DFT results

Calculations on PdSbTe (space group P2₁3) with r2SCAN (remark: without LO-TO splitting) yield an ω_max(Γ) of 171 cm-1.

Calculations on silver zinc fluoride (Ag₃ZnF₇) (space group Cm) with r2SCAN yield a spontaneous polarization P_s of 5.6 μC/cm², an upper-bound estimate of the polarization reversal barrier E_b of 0.1 meV per atom, a potential-well depth of the polar phase (upper limit) of 0.1 meV per atom and an energy of the nonpolar reference structure relative to the polar phase of 0.1 meV per atom.